DFT results

r2SCAN meta-GGA run on S substituting for Ni at the coincidence interface of Si-terminated NiSi2(111) with O-terminated α-quartz SiO2(0001), one solute atom per 0.88 nm², matched at 7:4 surface cells, rotated by 19.1°, SiO2 strained by 2.4% and 2.4% (remark: not checked against measurements; an idealized interface, with no sites tried inside the SiO2; the partner has distorted; may depend strongly on the coverage; the solute relaxes over 1 Å off that site) finished: lowest segregation energy, referenced to a substitutional site in bulk NiSi2 (negative values favour segregation) = -4.68 eV
r2SCAN meta-GGA run on W substituting for Ni at the Σ5 (210)[001] symmetric tilt grain boundary in fluorite NiSi2, substituting for Ni 1.9 Å from the boundary plane, one solute atom per 1.30 nm² (remark: not checked against measurements) finished: E_seg vs. substitutional solute in bulk NiSi2 (E_seg < 0: segregation favored) = -0.50 eV